Q: What does transition-state theory on PBEsol give for a Ru monomer at a close-packed step on Rh(100) (remark: the same calculation in r2SCAN+rVV10 missed its lab check on barriers; functionals disagree on its spin; the prefactor is assumed, and may be tenfold off)?
A: The Γ_ex per path for step descent at 25 °C is 0.0043 s⁻¹, the Γ_ex per path for step descent at 100 °C is 4.1 s⁻¹, the Γ_ex per path for step descent at 250 °C is 10000 s⁻¹ and the Γ_ex per path for step descent at 400 °C is 780000 s⁻¹.